PET-OMAD-S (machine-learned potential) predicts that K2Al2SeSTe2 [C2] has a VRH shear modulus G of 11.08 GPa, a VRH Young's modulus of 28.95 GPa, a maximum phonon frequency at Γ (simulation cell) of 411.9 cm⁻¹, a ν_H of 0.307, a longitudinal sound speed in the polycrystalline material of 3.453 km s⁻¹ and a shear sound speed (polycrystalline) of 1.823 km s⁻¹.

PET-OMat-S (machine-learned potential) predicts that Fe1 Mn4 Ni4 Pt1 [P4/m, No. 83] has a VRH shear modulus G of 36.37 GPa, a VRH Young's modulus of 101.5 GPa, a c11 of 241.2 GPa, a c12 of 111.7 GPa, a c13 of 151.3 GPa and a c33 of 163.8 GPa.

SevenNet-0 (machine-learned potential) predicts that Pb1 Pd4 Sc4 Sn1 [P4/m, No. 83] has a VRH shear modulus G of 22.06 GPa, a VRH Young's modulus of 61.65 GPa, a maximum phonon frequency at Γ (simulation cell) of 205.0 cm⁻¹, a mixing energy relative to Sc2Pd2Sn and Sc2Pd2Pb in the P4/mbm structure of -0.934 meV per atom, a ν_H of 0.398 and a longitudinal sound speed in the polycrystalline material of 4.071 km s⁻¹.

SOGGA predicts that Li4 Os4 Pb1 Sn3 V4 [P-43m, No. 215] has a VRH shear modulus G of 55.43 GPa, a VRH Young's modulus of 150.6 GPa, a maximum phonon frequency at Γ (simulation cell) of 436.0 cm⁻¹, a mixing energy relative to LiVOsSn and LiVOsPb in the F-43m structure of 0.237 meV per atom, a ν_H of 0.359 and a longitudinal sound speed in the polycrystalline material of 4.771 km s⁻¹.